First-principles data

[r2SCAN+rVV10] monoclinic (P21/c) ZrO2 with V on 6.25% of the cation sites and N on 3.12% of the anion sites, stress-free, one quasi-random Zr30V2O62N2 cell (remark: not checked against measurements): energy relative to the polar Pca21 phase = -35.5 meV per formula unit